DFT results

Experimentally, CaMoO4 (powellite, I41/a) has a refractive index of 1.97 (at 589 nm, anisotropic crystal). G0W0+BSE predicts that CaMoO4 (P2/c) has a binding energy of the first direct exciton of 1.534 eV, a lowest dipole-allowed exciton energy of 4.415 eV and an index of refraction n at a wavelength of 589 nm accounting for electron-hole attraction of 1.981.
G0W0+BSE predicts that CuBC₄N₄ (P4̄3m) (-2.4% biaxial strain in the (001) plane) has a binding energy of the first direct exciton of 1.530 eV, a lowest dipole-allowed exciton energy of 3.697 eV and an index of refraction n at a wavelength of 589 nm accounting for electron-hole attraction of 1.921.